{"formula": "Ga₂AlIn₃P₄As₂", "sg": "No. 8", "xc": "DFT-PBE", "remark": "doubtful: it includes the strain energy of another functional's geometry", "formation energy referenced to the Cm phases of GaAl₂P₂As and GaIn₂P₂As [meV atom⁻¹]": 7.174}